Simulation summary

According to r2SCAN, La2Mo6S9 in P-1, No. 2 has a volume of 21 Å³ per atom. According to r2SCAN, TaMo2C3 in P6_3/mmc, No. 194 has a density of 10.66 g/cm³, an energy above competing phases of 54 meV/atom, a cohesive energy of 7.29 eV/atom and a states at Fermi level of 0.26 per eV per atom.